Computed values

## monoclinic IGZO (space group #10), antimony-for-gallium substitution, ordered Ga/Zn rows, net charge +1, S = 1/2 spin state, roughly Cs-symmetric
DD-PBE0 on HSE06 geometries results
remark: this charge is never the stable one
total spin population on the Ga atoms: 0.04 electrons
total spin population on the In atoms: 0.01 electrons
total spin population on the O atoms: 0.62 electrons
total spin population on the Sb atoms: 0.29 electrons
total spin population on the Zn atoms: 0.04 electrons

## wurtzite GaN (space group P63mc), vacancy of Ga next to a vacancy of N, charge +2, spin 1, about Cs symmetry
hybrid DFT (HSE06) results
total spin population on the Ga atoms: -0.03 electrons
total spin population on the N atoms: 2.03 electrons

## monoclinic gallium oxide, silicon-for-gallium substitution complexed with a gallium vacancy, net charge -1, spin state S = 1/2, lattice sites: Ga (4 × O, d_avg = 1.84 Å) and Ga (4 × O, d_avg = 1.84 Å), symmetry ~Cs
hybrid DFT (HSE06) results
remark: this charge is never the stable one
total spin population on the Ga atoms: -0.02 electrons
total spin population on the O atoms: 1.02 electrons
total spin population on the Si atoms: 0.00 electrons

## zinc-blende GaP (space group F-43m), vacancy of Ga, charge 0, spin 3/2, about Td symmetry
r2SCAN on HSE06 geometries results
total spin population on the Ga atoms: 0.23 electrons
total spin population on the P atoms: 2.77 electrons

## rutile TiO2 (space group P42/mnm), Ga on Ti's site, charge +1, spin 1, about Cs symmetry
PBEsol on HSE06 geometries results
total spin population on the Ga atoms: -0.01 electrons
total spin population on the O atoms: 2.17 electrons
total spin population on the Ti atoms: -0.16 electrons